First-principles data

| crystal | case | method | remark | Fermi level above the amorphous InGaZn4O7 VBM at which charge states +4 and +3 have equal formation energy [eV] | Fermi level above the amorphous InGaZn4O7 VBM at which charge states +1 and 0 have equal formation energy [eV] | Fermi level above the amorphous InGaZn4O7 VBM at which charge states 0 and -1 have equal formation energy [eV] |
|---|---|---|---|---|---|---|
| N substituting for O near the a-Al2O3/a-InGaZn4O7 interface | at a depth of 0.3 Å in amorphous Al2O3 from interface 1 | HSE | one site in one model; a metastable level; includes a wider rearrangement of the stack; this method missed its lab check | 1.53 | 1.28 | 1.22 |